Simulation summary

GGA-PBE gives ordered Sn0.375Si0.625 (R3m, rhombohedral) ((0001) biaxial strain, ε = +1%) a strain energy Es of 2.223 meV atom⁻¹ and an average in-plane normal stress (+ tensile, − compressive) of 1.349 GPa.

GGA-PBEsol predicts that WNbO4 (Cmmm, orthorhombic) ((001) biaxial strain, ε = +4.5%) has a mean density of states in a window of roughly ±0.2 eV centred on EF of 0.486 states/eV per atom, a strain energy Es of 75.51 meV atom⁻¹ and an average in-plane normal stress (+ tensile, − compressive) of 22.46 GPa.

GGA-PBEsol gives B2 ScAl ((111) biaxial strain, ε = +4.5%) an average volume per atom of 20.3 Å³ per atom.

r2SCAN+D3(BJ) predicts that Na2CuClBr2 (P3m1) (remark: doubtful) has a hole effective mass (harmonic mean over directions) of 2.657 m_0.